Computed values

crystal & space group & case & theory & remark & result \\
\hline
Mg$_8$Pd$_2$Sn$_3$ & #65 & (100) surface, film 4.3 angstroms in thickness & DFT (r2SCAN) & - & avg. NN distance r$_{NN}$ 2.761 Å; extent of the slab's atomic coordinates along the surface normal 3.143 Å; shortest interatomic contact 2.686 Å \\
YTaNbGe2 & F222 & - & DFT (PBEsol) & doubtful: it relaxed to a cell whose proportions differ from the given one's by over 8% & density of electronic states g(E) within roughly 0.4 eV on either side of the Fermi level 0.325 states/eV per atom; YTa$_2$Ge$_2$–YNb$_2$Ge$_2$ mixing energy (I4/mmm endmembers as reference) -0.216 meV/atom \\
MgCo$_6$P$_4$ & #187 & P-site As (9-fold site), 1/12 substitution & DFT (r2SCAN) & - & density of electronic states g(E) within roughly 0.4 eV on either side of the Fermi level 0.558 states/eV per atom \\
Sc$_3$IrO$_6$ & #148 & neutral Ir vacancy (site 2 of 2), 40-atom simulation cell & hybrid DFT (HSE06) & - & calculated width of the largest electronic gap close to E$_F$ 2.523 eV; calculated gap between the highest occupied and lowest unoccupied levels 1.528 eV; net μ$_{spin}$ per cell 1 μ_B; maximum site-projected spin moment 0.753 μ_B \\
Sc$_3$Au$_2$Cu & #123 & (110) surface, film 9.4 angstroms in thickness & DFT (PBEsol) & - & work function Φ 3.66 eV \\
Sc$_4$FeTe & #15 & (001) surface, film 10.1 angstroms in thickness & DFT (r2SCAN) & - & avg. NN distance r$_{NN}$ 2.559 Å; extent of the slab's atomic coordinates along the surface normal 8.972 Å; shortest interatomic contact 2.310 Å \\
Rb$_2$Cu$_2$HfTe$_4$ & #21 & - & AM05 & - & calculated energy band gap 1.33 eV \\
IrCo$_2$Al$_4$ & #65 & - & DFT (r2SCAN) & - & bulk modulus 176 GPa \\